MACE-MPA-0+D3(BJ) (machine-learned potential) run on trigonal Y2CdSe4 (P3m1), P3m1 order with 25% unlike pairs finished: ΔE vs. P-6m2 order = 84.19 meV atom⁻¹
GFN1-xTB (tight binding) run on hexagonal NbW3S8 (P-6m2) finished: lowest ω_opt(Γ) (< 0 if imaginary) = 12.89 cm-1